Computed values

Compound; Space group; System; Method; Remark; Result
Al₂PAs; P3m1; In at the Al position (next to 3 As and 1 P), 1 of 18 replaced; PBEsol; -; substitution energy E_sub 0.70 eV
InGaSe₂; P6₃mc; -; r2SCAN+D3(BJ); doubtful: it includes the strain energy of another functional's geometry; ΔEf -0.65 eV atom⁻¹
GaAl2As3; Immm; -; PBEsol; -; "unit cell dimension a 3.747 Å; b lattice parameter 5.263 Å; unit-cell parameter c 11.21 Å"
Ge₄STe₃; Pm; -; rVV10; -; B0 33 GPa
rhombohedral germanium selenide (112̄0) surface; R3m; film thickness 15.7 Å; PBEsol; -; surface energy 0.36 J/m²
Ge₂SeTe (010) surface; Cm; film thickness 8.1 Å; HSE06@PBE; -; calculated min. direct gap 1.415 eV
Si₃CGe₂ (100) surface; I4̄m2; film thickness 7.2 Å; PBEsol; -; "average nearest-neighbour interatomic distance 2.141 Å; height difference between the highest and lowest nuclei in the film 6.325 Å; min. internuclear distance 1.848 Å"
BiSb3Se2Te4; -; Ge substituting for Sb (site 2 of 3) in a sheet, 1 in 6; PBE; -; work function φ 5.06 eV